When near-interfacial Si-site C in the SiO2/4H-SiC(1-100) system (2.8 Å into the 4H-SiC from interface 1, at a site bonded to 4 C, Fermi level at the VBM of 4H-SiC, against graphite and Si) is calculated with HISS (remark: one site in one model; not converged with the cell's size; not checked against measurements), the formation energy (charge -2) is 12.21 eV. When F on O's site in amorphous InGaZnO4 (at an O site originally bonded to Zn at 1.97 Å, In at 2.06 Å, In at 2.20 Å, In at 2.21 Å, Fermi level at the conduction band minimum, against ½F2 and ½O2) is calculated with HSE06 (relaxed in HSE06) (remark: a learned potential made the glass; not checked against measurements; one site in one model; the ion has left its site, so it's more like an interstitial near a neutral vacancy), the formation energy (charge -1) is -0.44 eV.